First-principles data

1. α-tungsten diphosphide: DFT-PBEsol intrinsic resistivity at 300 K 45 micro-ohm cm
2. Zr6CN5 [P-3m1]: DFT-r2SCAN intrinsic resistivity at 300 K 18 micro-ohm cm
3. ordered Hf₀.₅Zr₀.₅Au [No. 47]: DFT-PBEsol intrinsic resistivity at 300 K 23 micro-ohm cm
4. LiZr3 [Pmmn]: DFT-r2SCAN (remark: doubtful) intrinsic resistivity at 300 K 143 micro-ohm cm